Simulation summary

Calculations on CH$_2$* on C$_2$H$_5$-precovered Ru(0001), 5.9 C$_2$H$_5$ nm⁻² (periodic surface cell of 1.02 square nanometres) with optB88-vdW//rev-vdW-DF2 (remark: the same calculation in rev-vdW-DF2 missed its lab check on clean surfaces; the layer rearranges into a higher form than its reference, and a lower one may exist) yield an E$_{form}$ using CH$_4$ gas and H$_2$ gas as references of 1.01 eV and a change in adsorption energy relative to the clean surface (positive = weaker binding) of 0.50 eV.
With DD-PBE0 on HSE06 geometries, we obtain for Hf on Zr's site next to Y on Zr's site in monoclinic ZrO2 (P21/c) (charge +1, spin 1, about C1 symmetry) a total spin-up minus spin-down population of the Hf atoms of 0.00 electrons, a total spin-up minus spin-down population of the O atoms of 2.07 electrons, a total spin-up minus spin-down population of the Y atoms of -0.01 electrons and a total spin-up minus spin-down population of the Zr atoms of -0.06 electrons.
With HSE06, we obtain for the Fe$_\text{Ga}$–Cd$_\text{Ga}$ complex in GaN (lowest-energy structure taken separately for each charge) (remark: the spin is unsure; its two charges lie on unlike sites or axes; not checked against measurements) a defect level E(+1/0) − E$_v$, hydrostatic strain with ΔV/V₀ = -1.5% of 0.073 eV, a defect level E(+1/0) − E$_v$, hydrostatic strain with ΔV/V₀ = +1.5% of 0.077 eV, a (+1/0) charge transition level above the VBM at +2% biaxial strain in the (001) plane of 0.095 eV, a thermodynamic transition level (+1/0) relative to the valence band maximum, uniaxial stress along [100] giving -1% strain, energetically preferred orientation of 0.001 eV and a thermodynamic transition level (+1/0) relative to the valence band maximum, uniaxial stress along [100] giving +1% strain, energetically preferred orientation of 0.057 eV.
Calculations on interstitial Cu in alpha-Al2O3 (R-3c) (net spin 0 μB at charge +1 and 1 μB at charge 0) with HISS (remark: one charge is never the lowest (negative U); such values missed their lab check) yield a Franck–Condon shift d$_{FC}$ in charge state +1, from the geometry of charge state 0 of 2.20 eV, a HR factor, q = +1, starting at the q = 0 geometry of 43, an effective harmonic phonon energy of the q = +1 potential energy curve in the +1/0 configuration coordinate diagram of 46 meV, an effective harmonic phonon energy of the q = 0 potential energy curve in the +1/0 configuration coordinate diagram of 47 meV and a luminescence band width at 0 K for capture of a hole by the defect with charge 0 of 0.78 eV.
With binary-encounter-Bethe (BEB) theory on G0W0 levels//ωB97X-D3(BJ), we obtain for gaseous SiCl2(NH2) (name: amidodichlorosilicon) (remark: not checked against measurements) an electron-impact TICS at 10 eV of 0.169 Å², an electron-impact TICS at 12 eV of 0.475 Å², an electron-impact TICS at 15 eV of 2.05 Å², an electron-impact TICS at 20 eV of 5.07 Å², an electron-impact TICS at 30 eV of 9.12 Å² and an electron-impact TICS at 50 eV of 12.2 Å².
Calculations on Pb on Zn's site in zinc-blende ZnS (F-43m) (net spin 0 μB at charge +2 and 1 μB at charge +1) with r²SCAN (remark: such energies were too low in their lab check) yield a classical (Franck-Condon) emission energy for radiative electron capture at charge +2 of 2.09 eV and a vertical valence-band-to-defect transition energy, initial charge +2 of 0.62 eV.
Calculations on a free-standing (110) film of 12 cation layers cut from tetragonal (P42/nmc) Hf0.5Zr0.5O2 (indexed on a 3.6 × 3.6 × 5.2 Å cell, Hf and Zr in alternate planes, bare) with r²SCAN+rVV10 (remark: not checked against measurements; it may have no barrier to the lower form; only metastable) yield a ΔE above the lowest-energy configuration found for the same film of 99 meV per cation and a magnitude of the vacuum-level offset between the two faces of 0.01 eV.
Calculations on SiH(CH$_3$)$_3$* → SiH(CH$_3$)$_2$* + CH$_3$* on Cu(111) with harmonic transition-state theory on optB88-vdW//rev-vdW-DF2 (remark: the same calculation in rev-vdW-DF2 missed its lab check on barriers; a lower path, on which other bonds change too, may exist; only an estimate, as no saddle converged) yield a log10 k$_f$(200 °C) in s⁻¹ of -2.0, a log10 k$_f$(300 °C) in s⁻¹ of 0.3, a log10 k$_f$(400 °C) in s⁻¹ of 1.9, a log10 of the backward rate constant in site⁻¹ s⁻¹ at 300 °C and unit coverages of 6.9 and a log10 γ at 300 °C, γ = reaction probability per gas-surface collision of -9.8.
Calculations on an O atom (bonded to 1 In and 2 Ga; to 2 Ga without the defect; 3.53 Å from the defect) at an O vacancy (charge +2; the missing O was bonded to 1 In and 2 Ga; nearest metals Ga at 2.5 Å, In at 2.7 Å, In at 3.4 Å, Ga at 3.6 Å and Ga at 3.7 Å) in amorphous In-Ga oxide (In:Ga = 1:5) with LAK on r²SCAN geometries (remark: such values missed their lab check; a learned potential made the glass; includes a lasting rearrangement of the glass) yield a ¹⁷O QCC (C_Q) of 4.64 MHz.
With rev-vdW-DF2, we obtain for the band of the C-H stretch of CH3 bonded to Mo and Si (the highest in wavenumber of 3 such; 2 modes per cell) at the reacting site after the step SiHMe3 → SiMe3* + H* on bare Mo(110) (1.1 nm² cell) (remark: not checked against measurements; the product may have lower forms) an out-of-plane IR intensity per cell of 6.2 km/mol.
Calculations on the reaction O-VO(OiPr)2* + H → O-VO(OiPr)(OCMe2)* + H2 (hydrogen abstraction by a radical; following O-H* + VO(OiPr)3 → O-VO(OiPr)2* + iPrOH; the grafted V is bonded to one O of the surface) on α-cristobalite SiO$_2$(101) terminated by 4.9 non-geminal single silanol groups per nm² (1.63 nm² simulation cell) with ωB97M-V//r²SCAN+rVV10 (remark: not checked against measurements) yield an energy of adsorption before reaction, with negative values for bound states of 0.15 eV, an E$_{rxn}$ (separated products vs. separated reactants) of -1.80 eV, an energy of reaction from isolated reactants to isolated products, at the best site identified of -2.02 eV, a reaction energy ΔE, separated reactants → adsorbed products (before desorption) of -1.87 eV and an E$_{des}$ (product) of 0.07 eV.
With B3LYP-D4/C-PCM with no outer waters, we obtain for WO$_2$(C$_6$H$_4$NO$_2$)(OH)$_2$⁻ (aq) (distorted octahedral, singlet, ligand bound by 1 carboxyl O and 1 ring N; ligand, in any protonation state: picolinate) a length of the bond between W and the carboxyl O of the ligand of 2.208 Å, a W-N(ring) coordination bond length of 2.366 Å, a W–O$_{oxo}$ distance of 1.748 Å and a W–OH bond length of 1.964 Å.